Computed values

## Ir3Rh3TiAl in Fmmm, No. 69
vdW-DF3-opt1 results
remark: doubtful: it includes the strain energy of another functional's geometry
mixing energy relative to Ir3Rh3Al2 and Ir3Rh3Ti2 in the Pmmm structure: -11.42 meV per atom